Computed values

Q: What does r²SCAN give for LuTlPo$_{2}$ (R-3m, No. 166)?
A: The computed smallest valence-to-conduction band gap at the same k-point is 1.194 eV.

Task: estimate the rVV10 result for SnPtSe$_{4}$ (P-3m1, No. 164).
Answer: density of states N(E) averaged over approximately E$_{F}$ ± 0.4 eV 0.216 states/eV per atom

Task: estimate the LDA result for the point defect $\mathrm{Hg_{Al}}$ in MgAg$_{6}$Al (P4/mmm, No. 123) (on 1 of 4 sublattice sites) (remark: doubtful: it includes the strain energy of another functional's geometry).
Answer: energy of substitution 0.41 eV

Q: What does HSE06 give for the neutral point defect $\mathrm{H_{i}}$ in LiSr$_{3}$Ru$_{2}$O$_{9}$ (P-3, No. 147) (relative to the pure elements, supercell of 45 atoms) (remark: doubtful: it includes the strain energy of another functional's geometry)?
A: The E$_{form}$ is -1.57 eV.

Task: estimate the r²SCAN result for Zn substituting for Al in Pb2AlTaO6 (R-3) (1 in 4).
Answer: energy of substitution 6.19 eV

Task: estimate the vdW-DF result for the point defect $\mathrm{B_{Ni}}$ in Ni$_{2}$SiO$_{4}$ (Fd-3m, No. 227) (on 1 of 8 sublattice sites).
Answer: total magnetic moment per cell 13 μ_B and largest atomic spin magnetic moment 1.579 μ_B

Task: estimate the HSE06 result for the neutral point defect $\mathrm{Zn_{Sb}}$ in SrZn$_{3}$Sb$_{3}$ (R-3, No. 148) (28-atom simulation cell).
Answer: density of states N(E) averaged over approximately E$_{F}$ ± 0.4 eV 0.180 states/eV per atom

Q: What does r2SCAN+rVV10 give for Ge$_{4}$Sb$_{2}$Te$_{5}$Se (Pm, No. 6)?
A: The density of states N(E) averaged over approximately E$_{F}$ ± 0.4 eV is 0.236 states/eV per atom and the ΔH$_{mix}$ relative to Ge$_{2}$SbSe$_{3}$ (P21/m) and Ge$_{2}$SbTe$_{3}$ (P21/m) is -0.288 meV per atom.

Task: estimate the r2SCAN+D3(BJ)-ATM result for Mg$_{2}$VI$_{6}$ (P-1, No. 2).
Answer: largest atomic spin magnetic moment 2.796 μ_B

Task: estimate the LDA result for the neutral point defect $\mathrm{Zn_{Al}}$ in Y$_{2}$ZnAl (Fm-3m, No. 225) (32-atom simulation cell).
Answer: density of states N(E) averaged over approximately E$_{F}$ ± 0.4 eV 0.718 states/eV per atom

Q: What does HSE12s give for the Mg$_{6}$Pd$_{2}$Cu (11-20) surface (P-3m1, No. 164) (4.6 Å slab)?
A: The density of states N(E) averaged over approximately E$_{F}$ ± 0.2 eV is 0.463 states/eV per atom.

Q: What does HSE06 give for Ru$_{8}$BeSn$_{15}$ (Imm2, No. 44)?
A: The density of states N(E) averaged over approximately E$_{F}$ ± 0.4 eV is 0.449 states/eV per atom.